crystal  symmetry  case  theory  remark  electron effective mass [electron masses]
orthorhombic In$_2$PBr  Pmn2$_1$  two-dimensional structure, 2-layer slab  DFT (LDA)  doubtful: the gap is so narrow that the bands may be inverted  0.26
GeSiO4  P21/c  -  DFT-PBEsol  -  0.36
rhombohedral NaLiGeTeO$_6$  R3  -  PBEsol+D3(BJ)  -  0.48
monoclinic HfGeO$_4$  P2/c  -  WC  -  0.51
Ti2GeO6  C222  -  DFT-PBE  doubtful  1.58
S  P3121  -  PBE+D3(BJ)  -  1.29
P-AuBr  -  two-dimensional structure, 1-layer slab  DFT (LDA)  doubtful  3.41
monoclinic MgSiO$_3$  C2/m  -  DFT-PBE  -  0.38
orthorhombic Cs$_4$AgAu$_3$O$_4$  Fmm2  -  DFT-PBEsol  -  0.32
orthorhombic Y$_3$NbO$_7$  Cmcm  -  DFT-PBE  doubtful  1.63
Sc2InGaO6  R3  -  DFT-PBEsol  -  0.46
orthorhombic YSc$_2$In$_2$N$_5$  Imm2  -  DFT (LDA)  doubtful  0.86
monoclinic In$_3$GaSe$_3$S  Pm  two-dimensional structure, 2-layer slab  PBE+D3(BJ)  -  0.16
Si3GeC2O2S2  P1  -  LAK  doubtful  0.55
monoclinic Ge$_4$S$_2$SeTe  Pm  -  GLLB-SC  doubtful  0.27
MgCdTi2O6  R3  -  DFT-PBE  doubtful  2.84
ScAlO3  R-3c  -  DFT-r2SCAN  -  2.25
Hf2GeN2O3  Cmc21  -  DFT-PBE  -  1.23
InGaSSe  R3m  -  rev-vdW-DF2  -  0.11
Cu2WS2Se2  Fmm2  -  rSCAN  -  1.17
hexagonal CsRbMg$_2$Cl$_6$  P-6m2  -  PBE+D3(BJ)  -  0.38
rhombohedral ZnSiN$_2$  R3m  -  DFT-PBE  -  0.20
orthorhombic La$_2$HfZrO$_7$  Imma  -  DFT-PBE  doubtful  1.07
orthorhombic KNaY$_4$Cu$_2$S$_8$  Amm2  -  DFT-PBEsol  -  0.74